DFT results

We ran PBEsol on HSE06 geometries on the (La_Hf–Mg_Hf) defect complex in ferroelectric orthorhombic hafnium dioxide (charge 0, spin 1/2, about C1 symmetry, nucleus: O with 2 Hf at 2.03 Å and 1 La at 2.37 Å, 2.54 Å from the atom with the most spin) (remark: the electron may be partly the host's own; the sign means little, as η is near 1) and found that its ¹⁷O nuclear quadrupole coupling e²Qq/h is 1.30 MHz.